First-principles data

Compound, Symmetry, Functional, Average volume per atom [A^3/atom]
TaOTe, Pmn2_1, DFT-PBEsol, 17.6